Simulation summary

With DFT (PBEsol), we obtain for NbWGeSi3 (space group No. 38) (+2.4% (100) biaxial strain) a calculated energy gap of 0.0 eV.